At the HSE06 level, dihafnium sulfide (space group P6$_3$/mmc, no. 194) (-1.2% uniaxial strain along [11-20]) shows an atomic volume of 19.3 Å³ per atom.